r²SCAN predicts that the Ta_Cu-N_i pair in cubic Cu in Fm3̄m, #225 (supercell with 108 lattice sites) (remark: not checked against measurements) has a binding energy of the lowest-energy configuration found (positive = attractive) of 1.361 eV. RPBE on rescaled r²SCAN geometries predicts that the Mn_Al-H_i pair in cubic Al in Fm3̄m, #225 (supercell with 108 lattice sites) (remark: not checked against measurements; takes r2SCAN's k-mesh correction, which is too large for this functional; the functionals find different magnetic states; may not be converged with the k-mesh) has a binding energy of the lowest-energy configuration found (positive = attractive) of 0.098 eV. r²SCAN+rVV10 predicts that one Mn atom on free-standing monolayer h-BN with a four-atom hole (one N and its three neighbours) (remark: this method missed its lab check) has a binding energy at the global-minimum site with respect to the free atom, positive if bound of 8.15 eV, a formation energy at the most stable site, referenced to bulk Mn of -4.70 eV and an energy change from an adatom on the pristine sheet to the most stable site of -7.99 eV.